crystal, symmetry, system, method, remark, "pair binding energy ((Sr(Hf)–Y(Hf))[−] formed from Sr(Hf)[0] + Y(Hf)[−], energy released on pairing) [eV]"
monoclinic HfO2, P21/c, Sr on Hf's site next to Y on Hf's site, PBE0, the host may rearrange around Sr_Hf–Y_Hf(-1); the host may rearrange around Sr_Hf(0), 0.45